Computed values

Hg3Zn3SeTe5 (Pm), Cd substituting for Hg (site 2 of 3), 1 in 6 | HSE06 | calculated largest energy gap near the Fermi level 0.827 eV | calculated occupied-unoccupied gap 0.827 eV
rhombohedral ordered Hf0.5Ti0.5N (R-3m, rhombohedral) | PBEsol | density of states within about 0.4 eV of the Fermi energy 0.394 states/eV per atom